Calculations on triclinic Ba12Ru3MoO28 (space group P1, no. 1) with HSE06 yield a calculated smallest valence-to-conduction band separation at the same k-point of 0.53 eV. Calculations on rhombohedral Mg3MoO6 (space group R-3, no. 148) with r2SCAN+U yield a calculated smallest valence-to-conduction band separation at the same k-point of 2.99 eV. With HSE06, we obtain for Pr3GaO6 (space group Cmc21) (remark: 4f levels left out) a calculated smallest valence-to-conduction band separation at the same k-point of 5.42 eV and a calculated Eg (with SOC) of 5.25 eV. When Bi2Te3 (R-3m) is measured, the smallest direct gap is 0.18 eV, the band gap is 0.15 eV (0 K) and the density is 7.7 g/cm³ (rhombohedral, 293 K). Calculations on rhombohedral Bi2Te3 (space group R-3m, no. 166) with HSE06+D3 yield a calculated smallest valence-to-conduction band separation at the same k-point of 0.63 eV, a calculated Eg (with SOC) of 0.17 eV, a theoretical density of 8.21 g/cm3 and an E_compound − E_competing phases of -64 meV/atom. Calculations on orthorhombic Mg2HgTe3 (space group Cmc21, no. 36) with HSE06 yield a calculated smallest valence-to-conduction band separation at the same k-point of 2.19 eV and a calculated Eg (with SOC) of 1.90 eV. Calculations on tetragonal Al2SiSe (space group I-42d, no. 122) with r2SCANh yield a calculated smallest valence-to-conduction band separation at the same k-point of 2.10 eV, a calculated Eg (with SOC) of 1.88 eV, a theoretical density of 2.87 g/cm3 and an E_compound − E_competing phases of 68 meV/atom. With HSE06, we obtain for tetragonal ordered ZnSn0.5Ge0.5P2 (space group I-4, no. 82) a calculated smallest valence-to-conduction band separation at the same k-point of 1.99 eV, a calculated Eg (with SOC) of 1.88 eV, a theoretical density of 4.32 g/cm3 and an E_compound − E_competing phases of 7 meV/atom. In experiments on ZrMo2O8 (phase not stated), the density is 3.9 g/cm³. Calculations on orthorhombic ZrMo2O8 (space group Pmn21, no. 31) with HSE06 yield a calculated smallest valence-to-conduction band separation at the same k-point of 4.97 eV, a calculated Eg (with SOC) of 4.86 eV, a theoretical density of 3.39 g/cm3 and an E_compound − E_competing phases of -44 meV/atom.